Calculated properties

Calculations on BaSrAg2P2 (P-3m1, #164) with MS-PBEl yield a heat of formation of -0.78 eV/atom. Calculations on Ba2SnO2Te2 (P21/m, #11) with HSEsol yield a computed Eg of 2.07 eV. Calculations on ordered Pd5Se0.5S3.5 (P1, #1) (+2% uniaxial strain along [010], other dimensions held) with r2SCAN yield a computed Eg of 0.00 eV. With rVV10, we obtain for C14H12Cl6Si2 (P-1, #2) (+1.5% biaxial strain in the (001) plane) (remark: doubtful: two programs disagree under rVV10) an electron band mass of 2.03 m0.